Calculated properties

Crystal & Symmetry & System & Functional & Remark & Result \\
\hline
gaseous Hf(OiPr)2⁺ & - & doublet, cation of: diisopropoxohafnium & ωB97X-D3(BJ) & - & zero-point vibrational energy 5.386 eV \\
subsurface interstitial B under the Ru(0001) surface & - & 1.7 B atoms/nm², most stable site 2.15 to 4.3 Å deep & RPBE on rescaled rev-vdW-DF2 geometries & the same calculation in rev-vdW-DF2 missed its lab check on pure metals & absorption energy of B relative to BH$_3$(g) − 3/2 H$_2$(g) (negative = exothermic) 0.25 eV; energy with respect to surface-adsorbed B 1.10 eV \\
dissociation of adsorbed AlBrCl₂ into AlCl₂* and Br* on Al-terminated Al₃Ta(110) & - & - & rev-vdW-DF2 & this method puts whole depositions too far uphill & energy change of the surface reaction, each species adsorbed on its own 0.41 eV \\
bond scission of adsorbed Si$_3$H$_8$ that gives SiH$_3$SiH$_2$* and SiH$_3$* on the Si-terminated (111) surface of CoSi$_2$ & - & - & rev-vdW-DF2 & this method missed its lab check & transition-state level on the energy profile, with the gas-phase reactant as zero 0.24 eV \\
gaseous SnF(NH2)2 & - & name: diamidofluorotin & B2GP-PLYP-D3(BJ)//ωB97X-D3(BJ) & not checked against measurements & ionisation energy (vertical) 8.31 eV; adiabatic ionization energy (AIE) 7.57 eV; EA (vertical) 1.89 eV; electron affinity E(optimized neutral) − E(optimized anion) 2.58 eV; VDE (anion) 3.22 eV \\
one Li atom on a free-standing 1H-MoSe$_2$ sheet with an isolated Mo vacancy & - & - & r²SCAN+rVV10 & this method missed its lab check & adsorption energy at the most stable site, relative to the isolated atom (positive = bound) 4.02 eV; adsorption energy at the most stable site relative to bulk Li, negative if more stable than the bulk -2.40 eV; relative energy of the deepest site (zero: adatom on pristine sheet) -2.42 eV \\
amorphous Si$_3$N$_4$, surface groups: 4.3 NH$_2$/nm² + 4.3 NH/nm² & - & reaction N-H* + SiH3(NSi2H6) → N-SiH3* + disilazane, 1.16 nm² surface unit cell & r²SCAN+rVV10 & not checked against measurements; its edge-sharing tetrahedra may be unusually reactive; one patch of a glass that a learned potential made; the slab has a lower form & reaction energy with the products still adsorbed, referenced to the separated reactants -0.71 eV; overall energy change of reaction from isolated reactants to isolated products -0.24 eV; energy cost of desorbing the volatile by-product 0.47 eV \\
the gas-phase reaction AlMe2(OiPr) + H2O → AlMe2(OH) + iPrOH & - & - & r²SCAN-D4//PBE0-D3(BJ) & not checked against measurements & reaction enthalpy ΔH$_r$ at T = 298 K 0.4 kJ mol⁻¹ \\
gas-phase reaction B(OEt)3 + H2O → B(OH)(OEt)2 + EtOH & - & - & PBE0-D3(BJ) & - & modulus of the imaginary harmonic frequency of the transition structure 1210 cm⁻¹; O-H distance of the breaking bond at the TS 1.214 Å; B-O distance of the breaking bond at the TS 1.572 Å; d$_{TS}$(O-H), forming bond 1.209 Å; d$_{TS}$(B-O), forming bond 1.612 Å \\
molybdenum substituted for silicon at the (110) twin boundary in MnP-structured NiSi & - & one segregated atom for every 0.68 nm² of boundary & RPBE & not checked against measurements & min E$_{seg}$ vs. substitutional solute in bulk NiSi (E$_{seg}$ < 0: segregation favored) -1.30 eV \\
pristine W(110) & - & bis(ethylcyclopentadienyl)ruthenium adsorbed on a full inhibitor layer of trimethoxy(propyl)silane (bound by Si(nPr)(OMe)3 → SiC5H13O2* + CH2O* + ½ H2; 2.0 per nm²), 10 Pa gas pressure, 1.48 nm² cell & transition-state theory on optB88-vdW//r²SCAN+rVV10 & not checked against measurements; with estimated vibrations & base-10 logarithm of the equilibrium fractional coverage of the intact adsorbate at 250 °C, without reactions -2.7 \\
Si$_3$N$_4$/Si(001) & - & N atom (bonded to 3 Si at 1.75 to 1.79 Å; 2.9 Å from the defect's centre; 2.9 Å into the amorphous Si3N4 from the interface) at interstitial H (charge +1; 1.5 Å into the amorphous Si3N4 from the interface) in a stack & r²SCAN ΔSCF on HSE06 geometries & atoms' shifts narrowly missed their lab check; one small model of the interface & defect-induced shift in the N 1s binding energy of the same atom 0.82 eV \\
reaction CH2C* → CHC* + H* on Si-terminated ZrSi2(021) (axes c < a < b) & - & - & RPBE//rev-vdW-DF2 & - & activation energy from the adsorbed reactant 1.05 eV \\
magnesium- and hafnium-codoped wurtzite AlN, with 8.33% and 8.33% of cation sites occupied, respectively & - & (0001) film, in-plane biaxial strain -3%, a single quasi-random Al$_{40}$Mg$_4$Hf$_4$N$_{48}$ configuration & r²SCAN+rVV10 & - & theoretical density 4.239 g/cm^3; effective polar phonon frequency normal to the c axis 681 cm⁻¹; effective IR-active phonon frequency for E ∥ c 596 cm⁻¹ \\
unimolecular decomposition of the free GaH$_2$(NiPr$_2$) cation to H + GaH(NiPr$_2$)⁺ & - & - & ωB97M-V//ωB97X-D3(BJ) & not checked against measurements & energy of dissociation at 0 K 1.89 eV \\
reaction Cu(acac)2* → Cu(acac)* + acac* on Al-terminated θ-CuAl2(001) precovered with 1.1 acac per nm² & - & 1.83 nm² cell, acac: acetylacetonate & optB88-vdW//rev-vdW-DF2 & the same calculation in rev-vdW-DF2 missed its lab check on clean surfaces' barriers; the barrier may be far too high, as the path may not begin at the reactant's lowest pose; the surface itself rearranges & transition-state level on the energy profile, with the gas-phase reactant as zero -3.96 eV \\
first transition state in the aqueous cleavage of the Si-F bond of Si(OSiH3)2(OH)-F (a cluster model of fluorinated SiO2) by OH⁻ & - & 3 further explicit waters, etchant at 1 mol/L, associative path; at this point: Si-O forms and 2 H transfers & B3LYP-D4/C-PCM & - & interatomic distance r(Si-F) for the bond to the departing group 1.665 Å; imaginary frequency magnitude 141 cm⁻¹; internuclear distance of the nascent Si–O bond 2.251 Å; entering group–reaction centre–leaving group angle 178 deg \\
amorphous In-Zn mixed oxide with a molar In-to-Zn ratio of 2:1 & - & O atom (of those within 4 Å) whose 1s level changes most at interstitial H (charge -1) & HSE06 on r²SCAN geometries & such values missed their lab check; a learned potential made the glass; some sites aren't minima in HSE06; most sites probably have a lower form & absolute value of C_Q(¹⁷O), averaged over 8 sites 3.69 MHz; smallest absolute ¹⁷O quadrupole coupling constant C_Q among 8 sites 1.44 MHz; ¹⁷O NMR quadrupolar coupling magnitude abs(C_Q), highest of 8 sites 5.53 MHz; ¹⁷O C_Q magnitude std. dev. (1σ, 8 sites) 1.50 MHz \\
thermal ALD of CoAl on Al/Co-terminated CoAl(110) from Co(iPr-amd)2, then Al(CH3)3, then H2 & - & doses: 10 Pa for 2 s then 100 Pa for 10 s then 100 Pa for 10 s, with 5 s purges, iPr-amd: N,N'-diisopropylacetamidinate & a mean-field microkinetic model on rev-vdW-DF2 (worse than guessing on published processes) & this model missed its lab check; the precursor already loosens a ligand as it lands; the model has no sink for the precursor's carbon, so any that stays limits growth; the cycles deposit an excess of the co-reactant's metal, with solid Al4C3 favoured & net Al GPC at 300 °C 4.8 atoms/nm²; net Co GPC at 300 °C 0.056 atoms/nm² \\
isolated neutral C–Ga diatomic system & - & most stable electronic state found, E = 0 for the dissociated atoms & scalar-relativistic MP2 & not checked against measurements & potential energy of interaction with the atoms 0.4 Å apart 763.9 eV; potential energy of interaction with the atoms 0.45 Å apart 543.4 eV; potential energy of interaction with the atoms 0.5 Å apart 388.8 eV; potential energy of interaction with the atoms 0.6 Å apart 209.9 eV; potential energy of interaction with the atoms 0.7 Å apart 121.3 eV; potential energy of interaction with the atoms 0.8 Å apart 73.66 eV \\
cubic Mo & Im$\bar{3}$m, #229 & freestanding [100]-oriented nanowire, 1.69 nm in diameter,, 45 atoms/cell & RPBE on rescaled r²SCAN geometries & this method missed its lab check on elements' work functions & Φ 3.91 eV \\
cubic TiN & Fm$\bar{3}$m, #225 & freestanding [100]-oriented nanowire, 1.19 nm in diameter,, 50-atom Ti$_{25}$N$_{25}$ repeat unit & PBEsol on rescaled r²SCAN geometries & not checked against measurements & per-atom excess energy E$_{exc}$ vs. bulk (0 K) 0.354 eV per atom; excess energy per unit nominal surface area at 0 K 1.81 J m⁻² \\
removal of one hydrogen atom from an isolated AsHBr molecule to leave AsBr & - & - & PBE0-D3(BJ)//ωB97X-D3(BJ) & not checked against measurements & bond dissociation energy (BDE) at 0 K 2.68 eV \\
GaN & - & interstitial Ag & r²SCAN with HSE06 band edges + a hydrogenic model with r²SCAN's band mass & a lower state may be missing; less sure for a partly filled d or f shell; the host's gap may be too narrow & (0/+) donor level above the valence band 3.19 eV; (0/+) donor level below the conduction band 0.03 eV \\